{"formula": "transition state for aqueous cleavage of the Sc-O bond in the Sc(OH)2(H2O)-OSc(OH)2(H2O) cluster model of Sc2O3 by OH⁻", "case": "3 further explicit waters, etchant at 1 mol/L, hydrolysis; at this point: Sc-O breaks", "xc": "B3LYP-D4/C-PCM", "Sc–O_LG distance (LG: leaving group) [Å]": 3.141, "imaginary-mode frequency ν_i (magnitude) [cm^-1]": 56}